Simulation summary

r2SCAN gives the tin phosphide Sn4P3 (space group R-3m) a states at the Fermi level per eV per atom of its element (Sn 5s) of 0.098, a states at the Fermi level per eV per atom of its element (Sn 5p) of 0.14 and a states at the Fermi level per eV per atom of its element (P 3p) of 0.21. r2SCAN gives the magnesium platinum germanide MgPtGe (space group Pnma) a states at the Fermi level per eV per atom of its element (Pt 5d) of 0.20, a states at the Fermi level per eV per atom of its element (Ge 4s) of 0.058 and a states at the Fermi level per eV per atom of its element (Ge 4p) of 0.39. r2SCAN+rVV10 predicts that the mercury tantalum fluoride Hg2TaF6 (space group Cmmm) has a states at the Fermi level per eV per atom of its element (Hg 5d) of 0.005, a states at the Fermi level per eV per atom of its element (Ta 5d) of 0.005 and a states at the Fermi level per eV per atom of its element (F 2p) of 0.003. r2SCAN predicts that Ca3Ni3Ge (space group Cmcm) has a states at the Fermi level per eV per atom of its element (Ca 3d) of 0.38, a states at the Fermi level per eV per atom of its element (Ni 3d) of 0.74, a states at the Fermi level per eV per atom of its element (Ge 4s) of 0.052 and a states at the Fermi level per eV per atom of its element (Ge 4p) of 0.75.